orthorhombic TiGeSi [Fdd2, no. 43], +3.6% shear strain between [100] and [001] | PW91 | calculated VBM–CBM gap 0.0 eV
Sb2SSeTe [R3m] | PBE0@PBE | calculated VBM–CBM gap 1.1 eV